Calculated properties

According to LDA, AgScF4 (R-3m) (on the lattice of NaScF4) has an effective mass of electrons of 0.57 m0.
According to r2SCAN, Al$_4$PAs$_3$ (Pmm2) has a theoretical band gap of 1.65 eV.
At the PBE level, the lead zirconium niobium oxide Pb$_2$ZrNbO$_6$ (Fm-3m) shows a unit-cell edge length a of 8.255 Å, a crystal density of 8.201 g/cm^3, a nearest-neighbor distance averaged over all atoms of 2.209 Å and a minimum Pb–neighbor distance d$_{min}$ of 2.919 Å.
At the HSE06 level, the Ti-Ru-Ir-Al compound TiRuIrAl (P4mm) (at p = 3 GPa) shows a theoretical band gap of 0.00 eV.